{"formula": "alpha-quartz silicon dioxide", "case": "S_O-V_Si, defect charge of 0", "xc": "r2SCAN", "remark": "such values missed their lab check", "O 1s initial-state CLS (binding-energy scale, perfect-crystal reference) of one atom at a distance of 3.6 Å from the defect centre [eV]": 0.21, "initial-state O 1s core-level binding-energy shift relative to the perfect crystal (single atom 3.8 Å from the defect center, lower value of the 2 inequivalent sites at that distance) [eV]": 0.02, "initial-state O 1s core-level shift (CLS, binding-energy scale) from pristine bulk for one atom in the shell 3.8 Å from the defect center, higher in value of the shell's 2 site classes [eV]": 0.11}
{"formula": "monoclinic hafnia", "case": "P_Hf center, defect charge of -1", "xc": "r2SCAN", "remark": "such values missed their lab check", "O 1s initial-state CLS (binding-energy scale, perfect-crystal reference) of one atom at a distance of 1.6 Å from the defect centre [eV]": 0.70, "initial-state O 1s core-level shift (CLS) in binding energy vs. pristine bulk, mean over 2 atoms 1.7 Å from the defect centre [eV]": 0.76, "O 1s initial-state CLS (binding-energy scale, perfect-crystal reference) of one atom at a distance of 2.7 Å from the defect centre [eV]": -0.80, "initial-state O 1s core-level binding-energy shift relative to the perfect crystal (single atom 2.8 Å from the defect center, lower value of the 2 inequivalent sites at that distance) [eV]": -0.92, "O 1s BE(defective) − BE(pristine), initial state only, 2-atom mean for the higher-valued of 2 kinds of site at 2.8 Å from the defect centre [eV]": -0.78, "O 1s initial-state CLS (binding-energy scale, perfect-crystal reference) of one atom at a distance of 3.3 Å from the defect centre [eV]": -0.07}